With r²SCAN+rVV10, we obtain for the band of the rock of CH3 bonded to Si (mixed with the antisymmetric Si-C stretch of CH3 bonded to Si; the 2nd highest in wavenumber of 3 such; 2 modes per cell) at the reacting site before the step O-SiMe3* + HfCl4 → O-HfCl3* + SiMe3Cl (earlier: SiMe3(NMe2) binds at O-H and loses NMe2 as HNMe2) on α-cristobalite SiO2(101) with 4.9 single silanols per nm² (1.6 nm² cell) a share of the assigned vibration in the band of 58 %.